Relaxed structures from a DFT study of an adlayer of atomic C on Al/Cu-terminated η2-CuAl(001) (axes b < c < a)

They can include metastable forms and reference structures, such as a clean host or a free molecule. Learned potentials proposed many of the starting structures, and made any amorphous part.

A slab (Al60C13Cu55), relaxed in rev-vdW-DF2 with the first 80 atoms held:
128
Lattice="11.861 0 0 -5.7262 10.3872 0 0 0 25" pbc="T T F"
Al 3.222 1.439 6
Cu 5.719 1.651 6.026
Al -0.295 3.516 6
Cu 2.202 3.728 6.026
Al 8.048 5.594 6
Cu -1.315 5.806 6.026
Al 4.531 7.671 6
Cu 7.028 7.883 6.026
Al 1.013 9.749 6
Cu 3.511 9.961 6.026
Al 8.217 1.863 6.053
Al 4.699 3.94 6.053
Al 1.182 6.018 6.053
Al -2.335 8.095 6.053
Al 6.008 10.173 6.053
Cu 1.074 1.818 7.314
Cu 9.417 3.895 7.314
Cu 5.9 5.973 7.314
Cu 2.382 8.05 7.314
Cu -1.135 10.128 7.314
Cu 10.333 1.429 7.399
Cu 6.815 3.507 7.399
Cu 3.298 5.584 7.399
Cu -0.219 7.662 7.399
Cu -3.737 9.739 7.399
Al 5.745 1.694 8.638
Al 2.228 3.772 8.638
Al -1.29 5.849 8.638
Al 7.054 7.926 8.638
Al 3.536 10.004 8.638
Al 2.954 0.985 8.86
Al -0.563 3.063 8.86
Al 7.78 5.14 8.86
Al 4.263 7.217 8.86
Al 0.745 9.295 8.86
Al 0.163 0.276 9.083
Al 8.507 2.353 9.083
Al 4.989 4.431 9.083
Al 1.472 6.508 9.083
Al -2.046 8.586 9.083
Cu 7.436 0.541 10.321
Cu 3.919 2.618 10.321
Cu 0.401 4.696 10.321
Cu -3.116 6.773 10.321
Cu 5.227 8.851 10.321
Cu 4.834 0.152 10.406
Cu 1.317 2.229 10.406
Cu -2.201 4.307 10.406
Cu 6.143 6.384 10.406
Cu 2.625 8.462 10.406
Al 9.552 0.107 11.668
Cu 0.189 0.319 11.694
Al 2.686 0.531 11.72
Al 6.035 2.185 11.668
Cu 8.532 2.397 11.694
Al -0.832 2.608 11.72
Al 2.517 4.262 11.668
Cu 5.015 4.474 11.694
Al 7.512 4.686 11.72
Al -1 6.34 11.668
Cu 1.497 6.551 11.694
Al 3.995 6.763 11.72
Al -4.518 8.417 11.668
Cu -2.02 8.629 11.694
Al 0.477 8.841 11.72
Cu 7.404 0.486 12.982
Cu 3.886 2.564 12.982
Cu 0.369 4.641 12.982
Cu -3.148 6.718 12.982
Cu 5.195 8.796 12.982
Cu 4.802 0.097 13.067
Cu 1.284 2.175 13.067
Cu -2.233 4.252 13.067
Cu 6.111 6.33 13.067
Cu 2.593 8.407 13.067
Al 0.214 0.362 14.305
Al 8.557 2.44 14.305
Al 5.04 4.517 14.305
Al 1.523 6.595 14.305
Al -1.995 8.672 14.305
Al 7.093 7.986 14.465
Al 3.61 10.044 14.521
Al 2.215 3.796 14.63
Al 7.791 5.19 14.665
Al -1.278 5.781 14.732
Al 4.29 7.258 14.651
Al 0.73 9.416 14.749
Al 5.695 1.59 14.78
Al 2.793 1.203 14.925
Al -0.608 3.164 14.888
Cu 6.796 3.462 15.88
Cu 3.242 5.572 15.889
Cu -0.191 7.585 15.945
Cu -3.761 9.576 15.936
Cu 10.496 1.151 16.011
Cu -3.042 7.098 15.97
Cu 5.464 9.054 15.965
Cu 8.094 0.975 16.198
Cu 4.215 3.092 16.215
C 6.221 0.342 16.303
C 2.136 2.622 16.328
C -1.266 4.495 16.337
Cu 0.775 4.943 16.302
Cu 1.406 9.274 17.281
Al 1.004 1.193 17.391
Al 9.499 3.042 17.398
Cu 4.223 7.235 17.51
Cu 7.939 5.206 17.648
C 4.064 5.328 17.612
Al 6.03 1.727 17.715
C 7.465 3.261 17.804
Al -1.043 5.963 17.87
C -0.116 7.923 17.925
C 5.491 8.605 17.878
Al -1.929 8.66 17.915
C -3.495 9.983 17.941
C 10.887 1.605 18.022
Al 2.667 3.89 18.04
C -2.973 6.869 17.999
Al -4.481 8.227 18.126
Al 5.589 4.215 18.195
Al 4.31 10.1 18.282
Cu 3.484 0.974 18.409
C 4.402 2.629 18.408
C 0.966 5.05 18.411
C 2.901 8.526 18.387
Cu -0.06 3.377 18.532
Al 1.568 6.979 18.453

A slab (Al60C13Cu55), relaxed in rev-vdW-DF2 with the first 80 atoms held:
128
Lattice="11.861 0 0 -5.7262 10.3872 0 0 0 25" pbc="T T F"
Al 3.222 1.439 6
Cu 5.719 1.651 6.026
Al -0.295 3.516 6
Cu 2.202 3.728 6.026
Al 8.048 5.594 6
Cu -1.315 5.806 6.026
Al 4.531 7.671 6
Cu 7.028 7.883 6.026
Al 1.013 9.749 6
Cu 3.511 9.961 6.026
Al 8.217 1.863 6.053
Al 4.699 3.94 6.053
Al 1.182 6.018 6.053
Al -2.335 8.095 6.053
Al 6.008 10.173 6.053
Cu 1.074 1.818 7.314
Cu 9.417 3.895 7.314
Cu 5.9 5.973 7.314
Cu 2.382 8.05 7.314
Cu -1.135 10.128 7.314
Cu 10.333 1.429 7.399
Cu 6.815 3.507 7.399
Cu 3.298 5.584 7.399
Cu -0.219 7.662 7.399
Cu -3.737 9.739 7.399
Al 5.745 1.694 8.638
Al 2.228 3.772 8.638
Al -1.29 5.849 8.638
Al 7.054 7.926 8.638
Al 3.536 10.004 8.638
Al 2.954 0.985 8.86
Al -0.563 3.063 8.86
Al 7.78 5.14 8.86
Al 4.263 7.217 8.86
Al 0.745 9.295 8.86
Al 0.163 0.276 9.083
Al 8.507 2.353 9.083
Al 4.989 4.431 9.083
Al 1.472 6.508 9.083
Al -2.046 8.586 9.083
Cu 7.436 0.541 10.321
Cu 3.919 2.618 10.321
Cu 0.401 4.696 10.321
Cu -3.116 6.773 10.321
Cu 5.227 8.851 10.321
Cu 4.834 0.152 10.406
Cu 1.317 2.229 10.406
Cu -2.201 4.307 10.406
Cu 6.143 6.384 10.406
Cu 2.625 8.462 10.406
Al 9.552 0.107 11.668
Cu 0.189 0.319 11.694
Al 2.686 0.531 11.72
Al 6.035 2.185 11.668
Cu 8.532 2.397 11.694
Al -0.832 2.608 11.72
Al 2.517 4.262 11.668
Cu 5.015 4.474 11.694
Al 7.512 4.686 11.72
Al -1 6.34 11.668
Cu 1.497 6.551 11.694
Al 3.995 6.763 11.72
Al -4.518 8.417 11.668
Cu -2.02 8.629 11.694
Al 0.477 8.841 11.72
Cu 7.404 0.486 12.982
Cu 3.886 2.564 12.982
Cu 0.369 4.641 12.982
Cu -3.148 6.718 12.982
Cu 5.195 8.796 12.982
Cu 4.802 0.097 13.067
Cu 1.284 2.175 13.067
Cu -2.233 4.252 13.067
Cu 6.111 6.33 13.067
Cu 2.593 8.407 13.067
Al 0.214 0.362 14.305
Al 8.557 2.44 14.305
Al 5.04 4.517 14.305
Al 1.523 6.595 14.305
Al -1.995 8.672 14.305
Al 5.829 1.723 14.527
Al -1.397 5.936 14.553
Al 7.116 7.958 14.623
Al -0.625 3.108 14.697
Al 2.185 3.723 14.705
Al 7.765 5.196 14.714
Al 3.58 9.906 14.713
Al 2.93 1.192 14.859
Al 4.547 7.229 14.996
Al 0.922 9.298 15.007
C 2.644 8.094 15.095
Cu 0.411 5.104 15.908
Cu 3.28 5.449 15.878
Cu 10.347 1.307 16.016
Cu 6.856 3.411 15.983
Cu -0.5 7.642 15.999
Cu -3.681 9.671 15.983
Cu 7.649 0.932 16.051
Cu 4.496 2.948 16.191
Cu -3.03 6.941 16.238
C 6.253 7.151 16.339
Cu 5.532 9.226 16.262
C 2.562 2.647 16.41
Cu 3.249 1.093 17.422
Al 5.475 5.408 17.362
Cu -0.56 3.353 17.511
Al 2.178 4.117 17.738
Al 8.574 2.576 17.933
C 3.446 5.711 17.896
Al 1.569 6.69 17.856
C -0.023 7.945 17.933
Cu 0.68 9.707 17.926
C 10.487 1.731 18.037
C 6.734 3.781 18.018
C 0.386 4.989 17.951
Al 7.13 8.114 18.019
C -3.759 10 17.979
C 7.665 0.775 18.093
Al 0.171 0.405 18.206
Al -1.134 6.311 18.163
Al 3.729 10.377 18.214
Al 5.981 1.875 18.324
Cu 8.023 5.254 18.318
C -2.985 7.045 18.31
Cu 4.117 7.494 18.353
Al -1.969 8.983 18.367
C 5.229 9.068 18.375
C 4.705 0.363 18.584

A slab (Al60C14Cu55), relaxed in rev-vdW-DF2 with the first 80 atoms held:
129
Lattice="11.861 0 0 -5.7262 10.3872 0 0 0 25" pbc="T T F"
Al 3.222 1.439 6
Cu 5.719 1.651 6.026
Al -0.295 3.516 6
Cu 2.202 3.728 6.026
Al 8.048 5.594 6
Cu -1.315 5.806 6.026
Al 4.531 7.671 6
Cu 7.028 7.883 6.026
Al 1.013 9.749 6
Cu 3.511 9.961 6.026
Al 8.217 1.863 6.053
Al 4.699 3.94 6.053
Al 1.182 6.018 6.053
Al -2.335 8.095 6.053
Al 6.008 10.173 6.053
Cu 1.074 1.818 7.314
Cu 9.417 3.895 7.314
Cu 5.9 5.973 7.314
Cu 2.382 8.05 7.314
Cu -1.135 10.128 7.314
Cu 10.333 1.429 7.399
Cu 6.815 3.507 7.399
Cu 3.298 5.584 7.399
Cu -0.219 7.662 7.399
Cu -3.737 9.739 7.399
Al 5.745 1.694 8.638
Al 2.228 3.772 8.638
Al -1.29 5.849 8.638
Al 7.054 7.926 8.638
Al 3.536 10.004 8.638
Al 2.954 0.985 8.86
Al -0.563 3.063 8.86
Al 7.78 5.14 8.86
Al 4.263 7.217 8.86
Al 0.745 9.295 8.86
Al 0.163 0.276 9.083
Al 8.507 2.353 9.083
Al 4.989 4.431 9.083
Al 1.472 6.508 9.083
Al -2.046 8.586 9.083
Cu 7.436 0.541 10.321
Cu 3.919 2.618 10.321
Cu 0.401 4.696 10.321
Cu -3.116 6.773 10.321
Cu 5.227 8.851 10.321
Cu 4.834 0.152 10.406
Cu 1.317 2.229 10.406
Cu -2.201 4.307 10.406
Cu 6.143 6.384 10.406
Cu 2.625 8.462 10.406
Al 9.552 0.107 11.668
Cu 0.189 0.319 11.694
Al 2.686 0.531 11.72
Al 6.035 2.185 11.668
Cu 8.532 2.397 11.694
Al -0.832 2.608 11.72
Al 2.517 4.262 11.668
Cu 5.015 4.474 11.694
Al 7.512 4.686 11.72
Al -1 6.34 11.668
Cu 1.497 6.551 11.694
Al 3.995 6.763 11.72
Al -4.518 8.417 11.668
Cu -2.02 8.629 11.694
Al 0.477 8.841 11.72
Cu 7.404 0.486 12.982
Cu 3.886 2.564 12.982
Cu 0.369 4.641 12.982
Cu -3.148 6.718 12.982
Cu 5.195 8.796 12.982
Cu 4.802 0.097 13.067
Cu 1.284 2.175 13.067
Cu -2.233 4.252 13.067
Cu 6.111 6.33 13.067
Cu 2.593 8.407 13.067
Al 0.214 0.362 14.305
Al 8.557 2.44 14.305
Al 5.04 4.517 14.305
Al 1.523 6.595 14.305
Al -1.995 8.672 14.305
Al 5.762 1.723 14.525
Al 2.234 3.811 14.548
Al 3.567 10.028 14.549
Al -1.276 5.842 14.604
Al 7.041 7.934 14.605
Al 2.961 1.008 14.696
Al -0.547 3.087 14.748
Al 7.796 5.168 14.725
Al 4.276 7.244 14.748
Al 0.763 9.312 14.697
Cu 7.601 0.818 15.952
Cu 10.326 1.278 16.024
Cu 4.081 2.897 15.951
Cu 6.748 3.391 15.959
Cu 3.169 5.505 16.024
Cu -2.952 7.05 16.012
Cu -0.269 7.567 15.961
Cu -3.795 9.649 15.96
Cu 0.614 4.956 16.061
Cu 5.351 9.163 16.062
Cu 2.818 1.216 17.485
Cu 1.015 9.287 17.485
Cu -0.362 3.095 17.747
C -2.159 4.178 17.66
C 6.013 6.357 17.653
Cu 4.196 7.408 17.75
C 7.425 0.682 17.944
Al 8.618 2.487 17.858
C 4.05 2.674 17.942
Al 5.054 4.592 17.855
Al -1.21 5.936 17.914
C -0.209 7.836 17.949
Al 7.093 8.037 17.912
C -3.587 9.831 17.948
C 10.402 1.425 18.028
C 6.876 3.607 17.999
Cu 7.851 5.26 18.007
C 3.263 5.641 18.028
Al 5.883 1.925 18.073
C 0.577 4.862 18.064
C -3.03 6.916 18.066
Al -2.037 8.597 18.092
C 5.29 9.084 18.065
Al 0.327 0.421 18.346
Al 1.522 6.721 18.346
Al 2.327 3.79 18.354
Al 3.507 10.098 18.354
C 1.317 2.112 18.637
C 2.523 8.405 18.637

A slab (Al60C14Cu55), relaxed in rev-vdW-DF2 with the first 80 atoms held:
129
Lattice="11.861 0 0 -5.7262 10.3872 0 0 0 25" pbc="T T F"
Al 3.222 1.439 6
Cu 5.719 1.651 6.026
Al -0.295 3.516 6
Cu 2.202 3.728 6.026
Al 8.048 5.594 6
Cu -1.315 5.806 6.026
Al 4.531 7.671 6
Cu 7.028 7.883 6.026
Al 1.013 9.749 6
Cu 3.511 9.961 6.026
Al 8.217 1.863 6.053
Al 4.699 3.94 6.053
Al 1.182 6.018 6.053
Al -2.335 8.095 6.053
Al 6.008 10.173 6.053
Cu 1.074 1.818 7.314
Cu 9.417 3.895 7.314
Cu 5.9 5.973 7.314
Cu 2.382 8.05 7.314
Cu -1.135 10.128 7.314
Cu 10.333 1.429 7.399
Cu 6.815 3.507 7.399
Cu 3.298 5.584 7.399
Cu -0.219 7.662 7.399
Cu -3.737 9.739 7.399
Al 5.745 1.694 8.638
Al 2.228 3.772 8.638
Al -1.29 5.849 8.638
Al 7.054 7.926 8.638
Al 3.536 10.004 8.638
Al 2.954 0.985 8.86
Al -0.563 3.063 8.86
Al 7.78 5.14 8.86
Al 4.263 7.217 8.86
Al 0.745 9.295 8.86
Al 0.163 0.276 9.083
Al 8.507 2.353 9.083
Al 4.989 4.431 9.083
Al 1.472 6.508 9.083
Al -2.046 8.586 9.083
Cu 7.436 0.541 10.321
Cu 3.919 2.618 10.321
Cu 0.401 4.696 10.321
Cu -3.116 6.773 10.321
Cu 5.227 8.851 10.321
Cu 4.834 0.152 10.406
Cu 1.317 2.229 10.406
Cu -2.201 4.307 10.406
Cu 6.143 6.384 10.406
Cu 2.625 8.462 10.406
Al 9.552 0.107 11.668
Cu 0.189 0.319 11.694
Al 2.686 0.531 11.72
Al 6.035 2.185 11.668
Cu 8.532 2.397 11.694
Al -0.832 2.608 11.72
Al 2.517 4.262 11.668
Cu 5.015 4.474 11.694
Al 7.512 4.686 11.72
Al -1 6.34 11.668
Cu 1.497 6.551 11.694
Al 3.995 6.763 11.72
Al -4.518 8.417 11.668
Cu -2.02 8.629 11.694
Al 0.477 8.841 11.72
Cu 7.404 0.486 12.982
Cu 3.886 2.564 12.982
Cu 0.369 4.641 12.982
Cu -3.148 6.718 12.982
Cu 5.195 8.796 12.982
Cu 4.802 0.097 13.067
Cu 1.284 2.175 13.067
Cu -2.233 4.252 13.067
Cu 6.111 6.33 13.067
Cu 2.593 8.407 13.067
Al 0.214 0.362 14.305
Al 8.557 2.44 14.305
Al 5.04 4.517 14.305
Al 1.523 6.595 14.305
Al -1.995 8.672 14.305
Al 5.725 1.66 14.479
Al 2.202 3.846 14.571
Al 3.614 10.018 14.571
Al 2.918 1.035 14.703
Al -1.444 5.867 14.72
Al 7.144 7.801 14.72
Al 0.807 9.287 14.703
Al -0.623 3.22 14.934
Al 4.43 7.242 14.934
C 9.353 4.146 15.102
C 6.15 6.037 15.102
Al 7.765 5.115 15.949
Cu 7.634 0.761 15.963
Cu 10.368 1.272 16.048
Cu 4.016 2.898 15.963
Cu 6.555 3.066 16.022
Cu 3.143 5.539 16.048
Cu -0.213 7.58 16.029
Cu -3.812 9.705 16.029
Cu 0.61 5.07 16.122
Cu 5.454 9.214 16.122
Cu -2.778 7.345 16.292
Cu 2.932 1.308 17.604
Cu 1.039 9.431 17.604
Cu -0.32 3.204 17.761
C 7.045 3.896 17.803
Cu 4.269 7.499 17.761
Al 8.568 2.463 17.908
Al 5.056 4.538 17.908
C 7.442 0.823 17.978
C 10.345 1.621 18.042
C 4.163 2.76 17.978
C 3.46 5.688 18.042
C -0.136 8.006 18.037
C -3.475 9.978 18.037
C 0.451 5.031 18.131
C 5.496 9.056 18.131
Al 5.943 2.03 18.202
Al -1.083 6.269 18.224
Al -4.54 8.311 18.224
Al -1.915 8.808 18.238
Al 0.301 0.586 18.272
Al 2.301 3.967 18.268
Al 1.676 6.778 18.272
Al 3.671 10.162 18.268
Cu 7.965 5.453 18.382
C -2.952 7.052 18.39
C 1.339 2.255 18.527
C 2.637 8.493 18.527

A slab (Al60C15Cu55), relaxed in rev-vdW-DF2 with the first 80 atoms held:
130
Lattice="11.861 0 0 -5.7262 10.3872 0 0 0 25" pbc="T T F"
Al 3.222 1.439 6
Cu 5.719 1.651 6.026
Al -0.295 3.516 6
Cu 2.202 3.728 6.026
Al 8.048 5.594 6
Cu -1.315 5.806 6.026
Al 4.531 7.671 6
Cu 7.028 7.883 6.026
Al 1.013 9.749 6
Cu 3.511 9.961 6.026
Al 8.217 1.863 6.053
Al 4.699 3.94 6.053
Al 1.182 6.018 6.053
Al -2.335 8.095 6.053
Al 6.008 10.173 6.053
Cu 1.074 1.818 7.314
Cu 9.417 3.895 7.314
Cu 5.9 5.973 7.314
Cu 2.382 8.05 7.314
Cu -1.135 10.128 7.314
Cu 10.333 1.429 7.399
Cu 6.815 3.507 7.399
Cu 3.298 5.584 7.399
Cu -0.219 7.662 7.399
Cu -3.737 9.739 7.399
Al 5.745 1.694 8.638
Al 2.228 3.772 8.638
Al -1.29 5.849 8.638
Al 7.054 7.926 8.638
Al 3.536 10.004 8.638
Al 2.954 0.985 8.86
Al -0.563 3.063 8.86
Al 7.78 5.14 8.86
Al 4.263 7.217 8.86
Al 0.745 9.295 8.86
Al 0.163 0.276 9.083
Al 8.507 2.353 9.083
Al 4.989 4.431 9.083
Al 1.472 6.508 9.083
Al -2.046 8.586 9.083
Cu 7.436 0.541 10.321
Cu 3.919 2.618 10.321
Cu 0.401 4.696 10.321
Cu -3.116 6.773 10.321
Cu 5.227 8.851 10.321
Cu 4.834 0.152 10.406
Cu 1.317 2.229 10.406
Cu -2.201 4.307 10.406
Cu 6.143 6.384 10.406
Cu 2.625 8.462 10.406
Al 9.552 0.107 11.668
Cu 0.189 0.319 11.694
Al 2.686 0.531 11.72
Al 6.035 2.185 11.668
Cu 8.532 2.397 11.694
Al -0.832 2.608 11.72
Al 2.517 4.262 11.668
Cu 5.015 4.474 11.694
Al 7.512 4.686 11.72
Al -1 6.34 11.668
Cu 1.497 6.551 11.694
Al 3.995 6.763 11.72
Al -4.518 8.417 11.668
Cu -2.02 8.629 11.694
Al 0.477 8.841 11.72
Cu 7.404 0.486 12.982
Cu 3.886 2.564 12.982
Cu 0.369 4.641 12.982
Cu -3.148 6.718 12.982
Cu 5.195 8.796 12.982
Cu 4.802 0.097 13.067
Cu 1.284 2.175 13.067
Cu -2.233 4.252 13.067
Cu 6.111 6.33 13.067
Cu 2.593 8.407 13.067
Al 0.214 0.362 14.305
Al 8.557 2.44 14.305
Al 5.04 4.517 14.305
Al 1.523 6.595 14.305
Al -1.995 8.672 14.305
Al -1.195 5.94 14.546
Al 3.022 1.015 14.633
Al 5.666 1.805 14.571
Al 3.549 10.025 14.586
Al 0.751 9.364 14.665
Al 2.197 3.711 14.753
Al 4.374 7.272 14.839
Al 6.974 7.739 14.846
Al -0.417 3.012 14.863
Al 8.174 5.128 14.928
Cu -3.74 9.646 15.802
Cu 7.497 0.901 15.935
Cu 6.747 3.483 15.888
Cu 9.927 1.461 16.025
Cu 3.066 5.622 15.963
Cu -0.147 7.628 15.968
Cu -2.837 7.28 16.228
Cu 5.375 9.607 16.235
Cu 4.196 3.067 16.341
Cu 0.216 5.062 16.348
C -2.073 5.301 16.308
C 1.095 3.058 16.356
C 5.759 7.271 16.47
Cu 2.447 1.361 17.104
Al 8.97 3.701 17.342
Al 5.552 5.369 17.326
Cu 0.638 9.611 17.291
Al 0.044 1.633 17.414
C -4.837 10.25 17.378
Cu 4.133 7.723 17.472
C 3.717 4.776 17.59
Al 7.071 8.292 17.729
C 7.237 0.802 17.867
C 7.049 4.12 17.902
Al 1.904 4.183 17.9
C -0.295 8.091 17.928
C 10.134 2.217 18.078
Al -1.379 6.309 18.059
C 4.316 1.683 18.173
Al 6.186 2.385 18.152
Al -1.966 8.986 18.33
C 3.79 0.551 18.421
Al 9.075 0.615 18.377
C -3.151 7.456 18.447
Cu 7.836 5.77 18.547
C 0.38 5.279 18.594
Al 1.18 7.032 18.6
Cu -0.626 3.674 18.779
C 3.487 9.088 18.9
C 2.814 8.019 18.987

A slab (Al60C15Cu55), relaxed in rev-vdW-DF2 with the first 80 atoms held:
130
Lattice="11.861 0 0 -5.7262 10.3872 0 0 0 25" pbc="T T F"
Al 3.222 1.439 6
Cu 5.719 1.651 6.026
Al -0.295 3.516 6
Cu 2.202 3.728 6.026
Al 8.048 5.594 6
Cu -1.315 5.806 6.026
Al 4.531 7.671 6
Cu 7.028 7.883 6.026
Al 1.013 9.749 6
Cu 3.511 9.961 6.026
Al 8.217 1.863 6.053
Al 4.699 3.94 6.053
Al 1.182 6.018 6.053
Al -2.335 8.095 6.053
Al 6.008 10.173 6.053
Cu 1.074 1.818 7.314
Cu 9.417 3.895 7.314
Cu 5.9 5.973 7.314
Cu 2.382 8.05 7.314
Cu -1.135 10.128 7.314
Cu 10.333 1.429 7.399
Cu 6.815 3.507 7.399
Cu 3.298 5.584 7.399
Cu -0.219 7.662 7.399
Cu -3.737 9.739 7.399
Al 5.745 1.694 8.638
Al 2.228 3.772 8.638
Al -1.29 5.849 8.638
Al 7.054 7.926 8.638
Al 3.536 10.004 8.638
Al 2.954 0.985 8.86
Al -0.563 3.063 8.86
Al 7.78 5.14 8.86
Al 4.263 7.217 8.86
Al 0.745 9.295 8.86
Al 0.163 0.276 9.083
Al 8.507 2.353 9.083
Al 4.989 4.431 9.083
Al 1.472 6.508 9.083
Al -2.046 8.586 9.083
Cu 7.436 0.541 10.321
Cu 3.919 2.618 10.321
Cu 0.401 4.696 10.321
Cu -3.116 6.773 10.321
Cu 5.227 8.851 10.321
Cu 4.834 0.152 10.406
Cu 1.317 2.229 10.406
Cu -2.201 4.307 10.406
Cu 6.143 6.384 10.406
Cu 2.625 8.462 10.406
Al 9.552 0.107 11.668
Cu 0.189 0.319 11.694
Al 2.686 0.531 11.72
Al 6.035 2.185 11.668
Cu 8.532 2.397 11.694
Al -0.832 2.608 11.72
Al 2.517 4.262 11.668
Cu 5.015 4.474 11.694
Al 7.512 4.686 11.72
Al -1 6.34 11.668
Cu 1.497 6.551 11.694
Al 3.995 6.763 11.72
Al -4.518 8.417 11.668
Cu -2.02 8.629 11.694
Al 0.477 8.841 11.72
Cu 7.404 0.486 12.982
Cu 3.886 2.564 12.982
Cu 0.369 4.641 12.982
Cu -3.148 6.718 12.982
Cu 5.195 8.796 12.982
Cu 4.802 0.097 13.067
Cu 1.284 2.175 13.067
Cu -2.233 4.252 13.067
Cu 6.111 6.33 13.067
Cu 2.593 8.407 13.067
Al 0.214 0.362 14.305
Al 8.557 2.44 14.305
Al 5.04 4.517 14.305
Al 1.523 6.595 14.305
Al -1.995 8.672 14.305
Al 5.664 1.556 14.711
Al 2.146 3.634 14.711
Al -1.371 5.711 14.711
Al 6.972 7.788 14.711
Al 3.455 9.866 14.71
C 1.125 1.904 15.315
C 9.468 3.981 15.315
C 5.951 6.059 15.315
C 2.434 8.137 15.315
C -1.083 10.214 15.315
Al 3.062 1.167 15.747
Al -0.455 3.245 15.747
Al 7.888 5.323 15.747
Al 4.371 7.4 15.747
Al 0.854 9.477 15.747
Cu 10.197 1.199 15.933
Cu 6.679 3.276 15.933
Cu 3.161 5.354 15.933
Cu -0.356 7.431 15.933
Cu -3.873 9.508 15.933
Cu 7.78 1.123 16.234
Cu 4.262 3.201 16.234
Cu 0.745 5.278 16.234
Cu -2.773 7.355 16.233
Cu 5.571 9.433 16.233
Al 0.665 1.126 17.376
Al 9.009 3.204 17.376
Al 5.491 5.281 17.376
Al 1.974 7.358 17.376
Al -1.543 9.436 17.375
C 2.573 0.34 17.624
C -0.945 2.417 17.624
C 7.399 4.495 17.624
C 3.882 6.572 17.624
C 0.365 8.649 17.624
Cu 3.528 1.954 18.189
Cu 0.011 4.031 18.189
Cu 8.354 6.109 18.189
Cu 4.834 8.187 18.189
Cu 1.316 10.266 18.189
C 8.026 1.54 18.307
C 4.508 3.617 18.307
C 0.991 5.695 18.307
C -2.527 7.772 18.306
C 5.817 9.849 18.306
Al 9.972 0.819 18.454
Al 6.455 2.897 18.454
Al 2.937 4.974 18.453
Al -0.58 7.052 18.454
Al -4.097 9.129 18.454

A slab (Al60Cu55), relaxed in rev-vdW-DF2 with the first 80 atoms held:
115
Lattice="11.861 0 0 -5.7262 10.3872 0 0 0 25" pbc="T T F"
Al 3.222 1.439 6
Cu 5.719 1.651 6.026
Al -0.295 3.516 6
Cu 2.202 3.728 6.026
Al 8.048 5.594 6
Cu -1.315 5.806 6.026
Al 4.531 7.671 6
Cu 7.028 7.883 6.026
Al 1.013 9.749 6
Cu 3.511 9.961 6.026
Al 8.217 1.863 6.053
Al 4.699 3.94 6.053
Al 1.182 6.018 6.053
Al -2.335 8.095 6.053
Al 6.008 10.173 6.053
Cu 1.074 1.818 7.314
Cu 9.417 3.895 7.314
Cu 5.9 5.973 7.314
Cu 2.382 8.05 7.314
Cu -1.135 10.128 7.314
Cu 10.333 1.429 7.399
Cu 6.815 3.507 7.399
Cu 3.298 5.584 7.399
Cu -0.219 7.662 7.399
Cu -3.737 9.739 7.399
Al 5.745 1.694 8.638
Al 2.228 3.772 8.638
Al -1.29 5.849 8.638
Al 7.054 7.926 8.638
Al 3.536 10.004 8.638
Al 2.954 0.985 8.86
Al -0.563 3.063 8.86
Al 7.78 5.14 8.86
Al 4.263 7.217 8.86
Al 0.745 9.295 8.86
Al 0.163 0.276 9.083
Al 8.507 2.353 9.083
Al 4.989 4.431 9.083
Al 1.472 6.508 9.083
Al -2.046 8.586 9.083
Cu 7.436 0.541 10.321
Cu 3.919 2.618 10.321
Cu 0.401 4.696 10.321
Cu -3.116 6.773 10.321
Cu 5.227 8.851 10.321
Cu 4.834 0.152 10.406
Cu 1.317 2.229 10.406
Cu -2.201 4.307 10.406
Cu 6.143 6.384 10.406
Cu 2.625 8.462 10.406
Al 9.552 0.107 11.668
Cu 0.189 0.319 11.694
Al 2.686 0.531 11.72
Al 6.035 2.185 11.668
Cu 8.532 2.397 11.694
Al -0.832 2.608 11.72
Al 2.517 4.262 11.668
Cu 5.015 4.474 11.694
Al 7.512 4.686 11.72
Al -1 6.34 11.668
Cu 1.497 6.551 11.694
Al 3.995 6.763 11.72
Al -4.518 8.417 11.668
Cu -2.02 8.629 11.694
Al 0.477 8.841 11.72
Cu 7.404 0.486 12.982
Cu 3.886 2.564 12.982
Cu 0.369 4.641 12.982
Cu -3.148 6.718 12.982
Cu 5.195 8.796 12.982
Cu 4.802 0.097 13.067
Cu 1.284 2.175 13.067
Cu -2.233 4.252 13.067
Cu 6.111 6.33 13.067
Cu 2.593 8.407 13.067
Al 0.214 0.362 14.305
Al 8.557 2.44 14.305
Al 5.04 4.517 14.305
Al 1.523 6.595 14.305
Al -1.995 8.672 14.305
Al 5.784 1.76 14.534
Al 2.267 3.839 14.533
Al -1.251 5.915 14.534
Al 7.093 7.992 14.534
Al 3.576 10.071 14.533
Al 2.985 1.04 14.761
Al -0.532 3.117 14.759
Al 7.813 5.195 14.76
Al 4.295 7.272 14.759
Al 0.778 9.349 14.761
Cu 10.253 1.296 16.073
Cu 6.737 3.373 16.074
Cu 3.219 5.45 16.073
Cu -0.299 7.527 16.075
Cu -3.816 9.604 16.075
Cu 7.698 0.985 16.183
Cu 4.181 3.063 16.183
Cu 0.663 5.141 16.184
Cu -2.855 7.217 16.181
Cu 5.49 9.295 16.184
Al 0.591 1.002 17.123
Al 8.935 3.081 17.122
Al 5.419 5.158 17.122
Al 1.9 7.234 17.123
Al -1.617 9.312 17.122
Cu 3.05 1.148 17.269
Al 5.522 1.316 17.314
Cu -0.467 3.226 17.267
Al 2.003 3.392 17.311
Cu 7.877 5.305 17.268
Al -1.514 5.471 17.313
Cu 4.359 7.381 17.266
Al 6.83 7.548 17.313
Cu 0.841 9.458 17.269
Al 3.312 9.624 17.311
